We ran PBEsol on r2SCAN geometries on Fe impurity in cubic rhodium aluminide in #221 (element-rich limits at μ_i = μ_i(pure element) or where a vacancy formation energy reaches zero, other compounds neglected) (remark: the same calculation in r2SCAN missed its lab check; this route is in doubt) and found that its equilibrium activation energy Q for diffusion via Rh vacancies in the Rh-rich limit, measured from its lowest-energy site is 7.28 eV and its activation energy for Rh-vacancy-mediated diffusion at equilibrium under Al-rich conditions, referenced to the most stable site is 3.99 eV.